Computed values

crystal & case & method & remark & result \\
\hline
(2×1)-reconstructed Ge(100) surface with each dimer atom capped by a single I & etch step (*Ge)2(*GeI)GeI + H2O(g) → (*Ge)2(*GeI)Ge(OH) + HI(g) (H2O replacing I), cell area 1.28 nm² & HSE06-D3(BJ)//r2SCAN+rVV10 with a CCSD(T) cluster correction & not checked against measurements & adsorption energy ΔE$_{ads}$ of the unreacted species (more negative = more strongly bound) -0.25 eV; ΔE$_{rxn}$ with reactants and products at infinite separation 0.84 eV; relative energy of the adsorbed product state (separated reactants = 0) 0.47 eV; E$_{des}$ of the gaseous product 0.37 eV \\
4H-SiC & substitutional chlorine impurity at the carbon site, 4H polytype, C(h) site, neutral charge state, 1 unpaired electron & r2SCAN & - & separation between the chlorine atom and each of its 2 nearest silicon atoms 2.20 angstrom; harmonic chlorine–silicon stretch constant for the 2 closest silicon atoms 4.0 eV/Å²; Cl–Si distance (3rd nearest Si atom) 2.51 angstrom; spring constant for stretching between chlorine and the 3rd closest silicon atom 1.0 eV/Å²; 4th shortest Cl–Si interatomic distance 2.61 angstrom; Cl–Si stretching force constant for the 4th nearest Si atom 0.8 eV/Å² \\